Relaxed structures from a DFT study of the reaction N-Si(SiCl3)Cl2* + NH2 → N-Si(SiCl3)Cl(NH2)* + Cl (ligand's substitution by a radical; following N-H* + Si2Cl6 → N-Si(SiCl3)Cl2* + HCl; the grafted Si is bonded to one NH of the surface; SiCl3 = trichlorosilyl) on β-Si3N4(0001) with 6.0 NH2 and 6.0 NH per nm²

They can include metastable forms, forms that only their symmetry keeps from distorting, and reference structures, such as a clean host or a free molecule. Many lattices were held, and may come from another functional. Learned potentials proposed many of the starting structures, and made any amorphous part.

A slab (4 Cl, 46 H, 70 N and 47 Si atoms), relaxed in r2SCAN+rVV10 with the first 60 atoms held:
167
Lattice="13.1581 0 0 -6.5791 11.3953 0 0 0 27.5" pbc="T T F"
H 10.907 0.976 6
H 6.859 1.361 6
H 1.971 1.461 6
H 4.328 4.775 6
H 0.28 5.159 6
H 8.55 5.26 6
H -2.251 8.573 6
H 6.859 8.958 6
H 1.971 9.058 6
H 4.546 1.866 6.36
H -0.657 2.727 6.36
H 9.269 3.005 6.359
H -2.033 5.664 6.36
H 5.922 6.525 6.36
H 2.689 6.803 6.359
H 4.546 9.463 6.36
H -0.657 10.323 6.36
H -3.89 10.602 6.359
N 8.772 0 7.197
Si 10.487 0.212 7.197
Si 7.731 1.379 7.197
Si 1.52 2.207 7.197
N -0.203 2.392 7.197
N 4.609 2.426 7.197
N 8.752 2.779 7.197
N 2.193 3.798 7.197
Si 3.908 4.011 7.197
Si 1.152 5.177 7.197
Si 8.099 6.006 7.197
N -1.97 6.225 7.197
N 6.376 6.191 7.197
N 2.173 6.577 7.197
N -4.386 7.597 7.197
Si -2.672 7.809 7.197
Si 7.731 8.975 7.197
Si 1.52 9.804 7.197
N -0.203 9.989 7.197
N 4.609 10.023 7.197
N -4.406 10.375 7.197
N 4.386 0 8.649
N 10.985 1.02 8.649
N 1.97 1.372 8.649
N 6.783 1.406 8.649
Si 5.059 1.591 8.649
Si -1.152 2.42 8.649
Si 9.251 3.586 8.649
N -2.193 3.799 8.649
N 4.406 4.818 8.649
N 0.203 5.205 8.649
N 8.549 5.171 8.649
Si -1.52 5.389 8.649
Si 5.427 6.218 8.649
Si 2.672 7.384 8.649
N 4.386 7.597 8.649
N -2.173 8.617 8.649
N 1.97 8.969 8.649
N 6.782 9.003 8.649
Si 5.059 9.188 8.649
Si -1.152 10.017 8.649
Si -3.908 11.183 8.649
Si 10.493 0.201 10.101
Si 7.739 1.387 10.098
Si 1.503 2.21 10.101
N -0.222 2.393 10.097
N 4.617 2.415 10.092
N 8.759 2.791 10.097
N 2.191 3.8 10.128
Si 3.912 3.999 10.1
Si 1.158 5.189 10.102
Si 8.085 6.004 10.102
N -1.962 6.211 10.095
N 6.361 6.189 10.094
N 2.182 6.591 10.095
N 8.771 7.595 10.126
Si -2.668 7.796 10.099
Si 7.738 8.986 10.1
Si 1.51 9.803 10.1
N -0.216 9.99 10.097
N 4.618 10.01 10.096
N -4.401 10.39 10.093
N 2.195 11.393 10.123
N 6.793 1.407 11.546
Si -1.176 10.011 11.544
N 4.377 0.005 11.641
N 10.984 1.002 11.556
N 1.948 1.381 11.554
Si 5.076 1.589 11.552
Si -1.165 2.405 11.562
Si 9.24 3.598 11.564
N 4.409 4.803 11.552
N 0.215 5.223 11.557
N 8.532 5.175 11.557
Si -1.506 5.384 11.557
Si 5.42 6.203 11.556
Si 2.674 7.398 11.554
N -2.182 8.607 11.55
N 1.961 8.972 11.557
N 6.798 9.016 11.553
Si 5.079 9.184 11.555
Si -3.919 11.205 11.551
N 10.961 3.796 11.656
N 4.391 7.596 11.65
N -0.16 2.411 12.943
N 4.561 2.454 12.93
N 6.426 6.215 12.937
N -2.008 6.259 12.937
N -0.164 10.006 12.918
N 4.571 10.056 12.935
N -4.412 10.331 12.934
Si 10.472 0.228 13.022
Si 7.717 1.356 13.015
Si 1.536 2.212 13.02
N 8.732 2.728 12.951
Si 3.898 4.023 13.015
Si 1.14 5.16 13.023
Si 8.121 6.008 13.021
N 2.189 6.524 12.951
Si -2.686 7.823 13.01
Si 7.724 8.965 13.018
Si 1.524 9.814 13.01
N 2.186 11.385 13.147
N 2.193 3.802 13.173
N -4.387 7.603 13.17
H 4.156 1.832 13.629
H 9.493 2.668 13.631
H -0.504 3.079 13.635
H -2.427 5.63 13.624
H 2.994 6.386 13.574
H 6.083 6.895 13.617
H -3.682 10.349 13.643
H 4.291 9.428 13.682
H -0.695 10.115 13.772
H 1.876 7.921 14.251
N 10.872 1.126 14.435
N 2.107 1.386 14.43
N 4.329 4.943 14.407
N 0.142 5.087 14.425
N 8.698 5.193 14.426
N -2.214 8.699 14.439
N 1.927 8.93 14.445
N 6.743 8.888 14.427
N 6.822 1.422 14.501
H 1.739 0.46 14.6
H 6.097 0.717 14.592
H 11.846 1.323 14.617
H 6.349 2.313 14.616
H 8.42 4.236 14.587
H 5.3 5.171 14.565
H -0.54 5.82 14.562
H 6.1 9.634 14.645
H -1.274 8.521 14.773
H -2.849 8.536 15.213
H 10.388 0.821 15.272
H 2.067 1.949 15.271
H 3.846 4.715 15.265
H 0.638 4.893 15.286
H 8.693 5.734 15.28
H 7.182 8.528 15.263
H 7.847 0.213 15.777
Si 2.204 9.377 16.047
N 1.648 10.919 16.431
Cl 4.22 9.22 16.607
Cl -0.662 7.385 17.221
Cl 2.297 5.955 17.384
H 1.782 11.299 17.356
Si 1.339 7.775 17.518
Cl 1.542 8.436 19.446

A slab (4 Cl, 46 H, 70 N and 47 Si atoms, net moment 2 μB), relaxed in r2SCAN+rVV10 with the first 60 atoms held:
167
Lattice="13.1581 0 0 -6.5791 11.3953 0 0 0 27.5" pbc="T T F"
H 10.907 0.976 6
H 6.859 1.361 6
H 1.971 1.461 6
H 4.328 4.775 6
H 0.28 5.159 6
H 8.55 5.26 6
H -2.251 8.573 6
H 6.859 8.958 6
H 1.971 9.058 6
H 4.546 1.866 6.36
H -0.657 2.727 6.36
H 9.269 3.005 6.359
H -2.033 5.664 6.36
H 5.922 6.525 6.36
H 2.689 6.803 6.359
H 4.546 9.463 6.36
H -0.657 10.323 6.36
H -3.89 10.602 6.359
N 8.772 0 7.197
Si 10.487 0.212 7.197
Si 7.731 1.379 7.197
Si 1.52 2.207 7.197
N -0.203 2.392 7.197
N 4.609 2.426 7.197
N 8.752 2.779 7.197
N 2.193 3.798 7.197
Si 3.908 4.011 7.197
Si 1.152 5.177 7.197
Si 8.099 6.006 7.197
N -1.97 6.225 7.197
N 6.376 6.191 7.197
N 2.173 6.577 7.197
N -4.386 7.597 7.197
Si -2.672 7.809 7.197
Si 7.731 8.975 7.197
Si 1.52 9.804 7.197
N -0.203 9.989 7.197
N 4.609 10.023 7.197
N -4.406 10.375 7.197
N 4.386 0 8.649
N 10.985 1.02 8.649
N 1.97 1.372 8.649
N 6.783 1.406 8.649
Si 5.059 1.591 8.649
Si -1.152 2.42 8.649
Si 9.251 3.586 8.649
N -2.193 3.799 8.649
N 4.406 4.818 8.649
N 0.203 5.205 8.649
N 8.549 5.171 8.649
Si -1.52 5.389 8.649
Si 5.427 6.218 8.649
Si 2.672 7.384 8.649
N 4.386 7.597 8.649
N -2.173 8.617 8.649
N 1.97 8.969 8.649
N 6.782 9.003 8.649
Si 5.059 9.188 8.649
Si -1.152 10.017 8.649
Si -3.908 11.183 8.649
Si 10.491 0.201 10.107
Si 7.739 1.386 10.104
Si 1.507 2.21 10.105
N -0.22 2.388 10.095
N 4.619 2.415 10.093
N 8.76 2.791 10.093
N 2.194 3.798 10.108
Si 3.912 4 10.104
Si 1.162 5.186 10.101
Si 8.088 6.006 10.105
N -1.964 6.211 10.092
N 6.361 6.19 10.094
N 2.182 6.592 10.095
N -4.386 7.596 10.116
Si -2.667 7.798 10.104
Si 7.737 8.983 10.106
Si 1.51 9.804 10.109
N -0.218 9.991 10.09
N 4.619 10.007 10.102
N -4.401 10.389 10.094
N 2.194 11.393 10.112
N 6.796 1.41 11.549
N 4.403 4.805 11.549
N 0.213 5.201 11.537
N 8.545 5.177 11.549
N -2.175 8.609 11.547
N 4.382 0.007 11.632
N 10.977 1.006 11.554
N 1.956 1.38 11.552
Si 5.077 1.59 11.564
Si -1.164 2.405 11.567
Si 9.249 3.596 11.566
N 10.965 3.794 11.642
Si -1.504 5.378 11.557
Si 5.417 6.204 11.565
Si 2.669 7.399 11.569
N 1.957 8.977 11.561
N 6.798 9.003 11.558
Si 5.074 9.18 11.577
Si -1.168 10.017 11.554
Si -3.911 11.203 11.56
N 4.388 7.594 11.65
N -0.154 2.397 12.935
N 4.576 2.472 12.928
N 8.736 2.72 12.931
N 6.442 6.199 12.924
N -2.002 6.264 12.918
N 2.158 6.501 12.921
N -0.158 10.026 12.911
N 4.585 10.068 12.942
N -4.414 10.328 12.93
Si 10.477 0.235 13.045
Si 7.715 1.35 13.039
Si 1.543 2.204 13.037
Si 3.892 4.037 13.036
Si 1.127 5.138 13.024
Si 8.137 6.006 13.029
Si -2.666 7.832 13.031
Si 7.733 8.955 13.032
N 2.192 3.792 13.136
Si 1.531 9.81 13.052
N -4.37 7.598 13.156
N 2.196 11.389 13.151
H 4.243 1.848 13.664
H 9.463 2.708 13.65
H -0.509 3.033 13.652
H -2.32 5.64 13.659
H 2.86 6.511 13.665
H 6.067 6.797 13.659
H -3.7 10.349 13.659
H -0.544 10.597 13.663
H 4.407 9.504 13.775
H 1.511 7.949 14.308
N 10.873 1.142 14.443
N 6.725 1.275 14.43
N 2.11 1.409 14.449
N 4.319 4.932 14.43
N 0.12 5.038 14.401
N 8.694 5.186 14.429
N -2.225 8.718 14.436
N 1.873 8.892 14.449
N 6.784 8.856 14.454
H 8.368 4.252 14.632
H -0.478 5.819 14.631
H -1.241 8.832 14.646
H 1.749 0.495 14.683
H 11.844 1.32 14.656
H 6.11 2.041 14.659
H 5.293 5.052 14.663
H 6.104 9.552 14.728
H 0.615 4.743 15.241
H 10.365 0.839 15.27
H 7.164 0.88 15.255
H 2.157 2.004 15.269
H 3.75 4.772 15.259
H 8.79 5.736 15.271
H -2.713 8.435 15.277
H 7.276 8.502 15.263
H 4.653 8.207 15.921
N 4.215 9.118 16.028
Si 2.468 9.014 16.065
H 4.621 9.566 16.843
Cl 2.06 11.002 16.754
Cl 2.135 4.626 17.034
Si 1.923 6.913 17.05
Cl -0.182 6.998 17.179
Cl 2.674 7.205 18.967

A slab (4 Cl, 46 H, 70 N and 47 Si atoms), relaxed in r2SCAN+rVV10 with the first 60 atoms held:
167
Lattice="13.1581 0 0 -6.5791 11.3953 0 0 0 27.5" pbc="T T F"
H 10.907 0.976 6
H 6.859 1.361 6
H 1.971 1.461 6
H 4.328 4.775 6
H 0.28 5.159 6
H 8.55 5.26 6
H -2.251 8.573 6
H 6.859 8.958 6
H 1.971 9.058 6
H 4.546 1.866 6.36
H -0.657 2.727 6.36
H 9.269 3.005 6.359
H -2.033 5.664 6.36
H 5.922 6.525 6.36
H 2.689 6.803 6.359
H 4.546 9.463 6.36
H -0.657 10.323 6.36
H -3.89 10.602 6.359
N 8.772 0 7.197
Si 10.487 0.212 7.197
Si 7.731 1.379 7.197
Si 1.52 2.207 7.197
N -0.203 2.392 7.197
N 4.609 2.426 7.197
N 8.752 2.779 7.197
N 2.193 3.798 7.197
Si 3.908 4.011 7.197
Si 1.152 5.177 7.197
Si 8.099 6.006 7.197
N -1.97 6.225 7.197
N 6.376 6.191 7.197
N 2.173 6.577 7.197
N -4.386 7.597 7.197
Si -2.672 7.809 7.197
Si 7.731 8.975 7.197
Si 1.52 9.804 7.197
N -0.203 9.989 7.197
N 4.609 10.023 7.197
N -4.406 10.375 7.197
N 4.386 0 8.649
N 10.985 1.02 8.649
N 1.97 1.372 8.649
N 6.783 1.406 8.649
Si 5.059 1.591 8.649
Si -1.152 2.42 8.649
Si 9.251 3.586 8.649
N -2.193 3.799 8.649
N 4.406 4.818 8.649
N 0.203 5.205 8.649
N 8.549 5.171 8.649
Si -1.52 5.389 8.649
Si 5.427 6.218 8.649
Si 2.672 7.384 8.649
N 4.386 7.597 8.649
N -2.173 8.617 8.649
N 1.97 8.969 8.649
N 6.782 9.003 8.649
Si 5.059 9.188 8.649
Si -1.152 10.017 8.649
Si -3.908 11.183 8.649
Si 10.491 0.202 10.103
Si 7.738 1.389 10.102
Si 1.505 2.207 10.101
N -0.22 2.391 10.095
N 4.619 2.414 10.094
N 8.761 2.79 10.094
N 2.192 3.798 10.129
Si 3.913 3.998 10.099
Si 1.158 5.188 10.101
Si 8.087 6.006 10.101
N -1.962 6.212 10.094
N 6.362 6.191 10.093
N 2.182 6.591 10.095
N -4.385 7.596 10.131
Si -2.664 7.798 10.101
Si 7.74 8.986 10.099
Si 1.505 9.802 10.104
N -0.219 9.987 10.094
N 4.615 10.01 10.094
N -4.399 10.389 10.094
N 2.192 11.392 10.136
N 4.385 0.003 11.646
N 10.985 1.005 11.557
N 1.952 1.377 11.554
N 6.798 1.417 11.555
Si 5.079 1.588 11.556
Si -1.164 2.408 11.557
Si 9.247 3.598 11.557
N -2.193 3.799 11.649
N 4.408 4.804 11.551
N 0.213 5.222 11.553
N 8.533 5.173 11.554
Si -1.507 5.386 11.556
Si 5.419 6.204 11.554
Si 2.67 7.398 11.554
N -2.169 8.602 11.553
N 1.947 8.968 11.565
N 6.795 9.011 11.552
Si 5.077 9.185 11.551
Si -1.166 10.008 11.554
Si -3.912 11.201 11.554
N 4.388 7.597 11.656
N -0.157 2.417 12.937
N 4.565 2.455 12.935
N 8.755 2.72 12.937
N 6.428 6.216 12.932
N -2.017 6.255 12.935
N 2.186 6.511 12.943
N -0.162 10.028 12.935
N 4.574 10.063 12.927
N -4.405 10.324 12.936
Si 10.479 0.236 13.027
Si 7.719 1.364 13.027
Si 1.537 2.207 13.019
Si 3.898 4.022 13.012
Si 1.136 5.15 13.017
Si 8.123 6.004 13.019
Si -2.68 7.828 13.018
Si 7.73 8.959 13.007
Si 1.526 9.821 13.02
N 2.194 3.798 13.174
N -4.386 7.596 13.178
N 2.195 11.391 13.196
H 4.152 1.821 13.621
H 9.508 2.679 13.625
H -0.5 3.089 13.626
H -2.429 5.623 13.623
H 2.985 6.383 13.573
H 6.08 6.879 13.624
H -3.642 10.271 13.614
H -0.508 10.702 13.62
H 4.284 9.443 13.675
H 1.758 7.882 14.183
N 10.911 1.127 14.436
N 6.71 1.295 14.416
N 2.105 1.384 14.426
N 4.339 4.946 14.405
N 0.137 5.09 14.416
N 8.68 5.177 14.425
N -2.252 8.739 14.419
N 1.938 8.871 14.422
N 6.737 8.919 14.437
H 1.805 0.43 14.568
H 11.889 1.332 14.586
H 6.048 2.041 14.569
H 8.381 4.223 14.573
H 5.325 5.112 14.558
H -0.539 5.829 14.552
H -1.272 8.933 14.574
H 6.17 9.747 14.585
H 10.462 0.803 15.285
H 7.161 0.996 15.27
H 2.053 1.924 15.28
H 3.871 4.679 15.261
H 0.625 4.882 15.278
H 8.662 5.714 15.282
H -2.687 8.413 15.273
H 7.297 8.736 15.263
H 4.72 8.471 15.666
Si 2.443 9.116 16.003
N 4.134 9.115 16.187
Cl 1.838 10.908 16.855
H 4.561 9.378 17.064
Cl -0.568 7.346 17.239
Cl 2.288 5.681 17.282
Si 1.461 7.566 17.466
Cl 1.814 8.139 19.401
